When SiIN(C(CH<sub>3</sub>)(NCH<sub>3</sub>))(CH<sub>3</sub>) on CoSi<sub>2</sub>(111) with Si termination is calculated with rev-vdW-DF2, the Si-I bond length of the adsorbed species is 2.51 Å.